Simulation summary

- Ga₄NP₂Sb [P4̄m2, #115]: HSE06 hybrid DFT Debye temperature derived from elastic moduli 395.2 K
- ordered RhCd₀.₅Hg₁.₅ [Cmmm, #65]: DFT (PBEsol) ΔH_f 0.0 eV atom⁻¹
- r-BN [R3m]: rev-vdW-DF2 lowest zone-center optical phonon frequency (negative if imaginary) 741.0 1/cm
- TaAl [P6₃/mmc, #194]: DFT (PBEsol) phonon-limited basal-plane resistivity at 300 K 11.71 μΩ cm, 300 K lattice-scattering resistivity along c 29.21 μΩ cm, electron-phonon mass enhancement parameter λ 0.418, average distance an electron travels between collisions at 300 K 8.761 nm [lab value: TaAl (phase not stated): resistivity 27 μΩ cm]